DFT results

GaSb in F-43m, No. 216, [100] tensile test at a constant confining pressure of 4 GPa, other stresses relaxed, stress and strain measured from the hydrostatically compressed state
functional: r2SCAN meta-GGA
remark: on a k-mesh that may miss the band edges
calculated band-gap energy at 26.5% tensile elongation: 0.00 eV
calculated band-gap energy at 27.5% tensile elongation: 0.00 eV
calculated band-gap energy at 28.7% tensile elongation: 0.00 eV
calculated band-gap energy at 30% tensile elongation: 0.00 eV

Ge in Fd-3m, No. 227, cleavage on the (100) plane, split where the atomic layer spacing is 1.42 Å
functional: r2SCAN meta-GGA
remark: on a k-mesh that may miss the band edges
calculated energy gap E_g with the separation across the cleavage plane rigidly increased by 0.15 Å: 0.14 eV
calculated energy gap E_g with the separation across the cleavage plane rigidly increased by 0.3 Å: 0.06 eV
calculated energy gap E_g with the separation across the cleavage plane rigidly increased by 0.45 Å: 0.00 eV
calculated energy gap E_g with the separation across the cleavage plane rigidly increased by 0.6 Å: 0.00 eV
calculated energy gap E_g with the separation across the cleavage plane rigidly increased by 0.8 Å: 0.00 eV
calculated energy gap E_g with the separation across the cleavage plane rigidly increased by 1.05 Å: 0.00 eV

InP in F-43m, ordered alloy with Si on 1 of 8 In sites, neutral In7SiP8 cell of symmetry F-43m, in shear on (111) along [11-2], other stresses relaxed
functional: HSE06 on r²SCAN geometries
remark: on a coarse k-mesh that may miss the band edges
bandgap between the highest occupied and lowest unoccupied states at the maximum of the r2SCAN stress–strain curve (zero if the guest species contributes free carriers): 0.00 eV

CeO2 in Fm-3m, No. 225, cleavage on the (311) plane, fluorite lattice, both fracture surfaces ending in O layers, originally 0.82 Å apart
functional: r2SCAN meta-GGA
remark: on a k-mesh that may miss the band edges
calculated energy gap E_g with the separation across the cleavage plane rigidly increased by 0.15 Å: 2.10 eV
calculated energy gap E_g with the separation across the cleavage plane rigidly increased by 0.3 Å: 1.90 eV
calculated energy gap E_g with the separation across the cleavage plane rigidly increased by 0.45 Å: 1.69 eV
calculated energy gap E_g with the separation across the cleavage plane rigidly increased by 0.6 Å: 1.52 eV
calculated energy gap E_g with the separation across the cleavage plane rigidly increased by 0.64 Å: 1.48 eV
calculated energy gap E_g with the separation across the cleavage plane rigidly increased by 0.8 Å: 1.34 eV

SiC in F-43m, in biaxial tension in (111), equal strains in the plane, free along its normal
functional: HSE06 on r²SCAN geometries
remark: on a coarse k-mesh that may miss the band edges
energy gap E_g at the strain of maximum r2SCAN stress: 1.61 eV

CdTe in F-43m, No. 216, under equibiaxial tensile strain in the (100) plane, relaxed along the normal
functional: HSE06 on r²SCAN geometries
remark: past the first instability in r2SCAN; on a coarse k-mesh that may miss the band edges
energy gap E_g at the strain of maximum r2SCAN stress: 0.00 eV

KTaO3 in Pm-3m, No. 221, cubic perovskite, (001)[110] shear, remaining stress components relaxed
functional: r2SCAN meta-GGA
remark: on a k-mesh that may miss the band edges
calculated band-gap energy under 0% shear deformation: 2.62 eV
calculated band-gap energy under 1.4% shear deformation: 2.59 eV
calculated band-gap energy under 3.5% shear deformation: 2.54 eV

Si3N4 in P6_3/m, No. 176, cleavage on the (11-21) plane, β-Si3N4 prototype, separated between planes 0.52 Å apart, Si outermost on each cleaved face
functional: r2SCAN meta-GGA
remark: on a k-mesh that may miss the band edges
calculated energy gap E_g with the separation across the cleavage plane rigidly increased by 0.15 Å: 4.88 eV
calculated energy gap E_g with the separation across the cleavage plane rigidly increased by 0.3 Å: 4.54 eV
calculated energy gap E_g with the separation across the cleavage plane rigidly increased by 0.45 Å: 4.03 eV
calculated energy gap E_g with the separation across the cleavage plane rigidly increased by 0.56 Å: 3.58 eV
calculated energy gap E_g with the separation across the cleavage plane rigidly increased by 0.6 Å: 3.40 eV
calculated energy gap E_g with the separation across the cleavage plane rigidly increased by 0.8 Å: 2.28 eV

Y2O3 in Ia-3, No. 206, C-type structure, [100] shear on the (011) plane, all other stress components zero
functional: HSE06 on r²SCAN geometries
remark: on a coarse k-mesh that may miss the band edges
energy gap E_g at the strain of maximum r2SCAN stress: 4.94 eV

ZnS in F-43m, No. 216, tensile loading in the [110] direction, uniaxial stress state
functional: HSE06 on r²SCAN geometries
remark: on a coarse k-mesh that may miss the band edges
energy gap E_g at the strain of maximum r2SCAN stress: 2.50 eV

BN in F-43m, No. 216, cleavage on the (111) plane, interlayer spacing 1.56 Å at the cut, B termination on one face and N on the other
functional: r2SCAN meta-GGA
remark: on a k-mesh that may miss the band edges
calculated energy gap E_g with the separation across the cleavage plane rigidly increased by 0.15 Å: 4.79 eV
calculated energy gap E_g with the separation across the cleavage plane rigidly increased by 0.3 Å: 4.22 eV
calculated energy gap E_g with the separation across the cleavage plane rigidly increased by 0.45 Å: 3.57 eV
calculated energy gap E_g with the separation across the cleavage plane rigidly increased by 0.5 Å: 3.34 eV
calculated energy gap E_g with the separation across the cleavage plane rigidly increased by 0.6 Å: 2.90 eV
calculated energy gap E_g with the separation across the cleavage plane rigidly increased by 0.8 Å: 2.07 eV

ZrO2 in Pca21, polar orthorhombic structure, axes b < c < a, in shear on (110) along [001], other stresses relaxed
functional: HSE06 on r²SCAN geometries
remark: on a coarse k-mesh that may miss the band edges
energy gap E_g at the strain of maximum r2SCAN stress: 5.44 eV

BP in F-43m, No. 216, tensile loading in the [110] direction, uniaxial stress state
functional: HSE06 on r²SCAN geometries
remark: past the first instability in r2SCAN; on a coarse k-mesh that may miss the band edges
energy gap E_g at the strain of maximum r2SCAN stress: 0.00 eV